{"compound": "Mg2SeTe", "space_group": "I-42d", "system": "+1.5% biaxial strain in the (100) plane", "method": "r2SCAN meta-GGA", "c [Å]": 12.54, "density [g/cm³]": 3.534, "mean nearest-neighbor separation [Å]": 2.645, "shortest center-to-vertex distance in the Se coordination polyhedron [Å]": 2.595, "distance from selenium to the furthest atom in its first coordination sphere [Å]": 2.599, "strain perpendicular to the (100) plane [%]": -2.080}
{"compound": "PH2F3", "space_group": "Cmcm", "method": "HSE06+D3", "c [Å]": 6.164, "density [g/cm³]": 2.130, "mean nearest-neighbor separation [Å]": 1.497, "shortest center-to-vertex distance in the H coordination polyhedron [Å]": 1.382, "distance from hydrogen to the furthest atom in its first coordination sphere [Å]": 1.382}
{"compound": "scheelite-type WSrO4", "system": "[110] axis strained uniaxially by +0.8%", "lab value": "unstrained WSrO4 (scheelite type, I41/a): a = 5.4, c = 11.91 Å; unstrained WSrO4 (tetragonal, I41/a): density = 6.372 g/cm³ (X-ray)", "method": "r2SCAN meta-GGA", "c [Å]": 11.90, "density [g/cm³]": 6.309, "mean nearest-neighbor separation [Å]": 1.918, "shortest center-to-vertex distance in the Sr coordination polyhedron [Å]": 2.575, "distance from strontium to the furthest atom in its first coordination sphere [Å]": 2.638, "average lateral strain [%]": -0.234}
{"compound": "Y2O2Te", "space_group": "I4/mmm", "system": "[100] axis strained uniaxially by +1.6%", "method": "HSE06 hybrid DFT", "c [Å]": 12.39, "density [g/cm³]": 5.831, "mean nearest-neighbor separation [Å]": 2.471, "shortest center-to-vertex distance in the O coordination polyhedron [Å]": 2.226, "distance from oxygen to the furthest atom in its first coordination sphere [Å]": 2.249, "average lateral strain [%]": -0.329}